* clean TiN(100), reaction [C2H2N3]* + Ru(tmm)(CO)3 → [C2H2N3]Ru(tmm)(CO)2* + CO (Ru(tmm)(CO)3 = tricarbonyl(trimethylenemethane)ruthenium) at a full inhibitor layer of 1,2,4-triazole (bound by triazole → C2H2N3* + ½ H2; 5.6 per nm²), slab cell with a surface area of 1.78 nm²: r2SCAN+rVV10 (remark: not checked against measurements) reaction energy from the separated reactants to the adsorbed products 0.17 eV, ΔE, separated reactants → separated products 0.44 eV